HSE06, harmonic run on Ta2Ru4ZnSn (space group R-3m) finished: zero-point vibrational energy calculated with HSE06 = 33.9 meV/atom, minimum phonon frequency over cell-doubling q-points from HSE06 (negative values denote imaginary frequencies) = 68 1/cm, highest phonon wavenumber from the HSE06 hybrid functional = 259 1/cm, one-dimensional root-mean-square displacement of tin at 0 K (HSE06) = 0.0296 Å, average force constant of tin (HSE06) = 249 N/m, one-dimensional root-mean-square displacement of tin at 298 K (HSE06) = 0.053 Å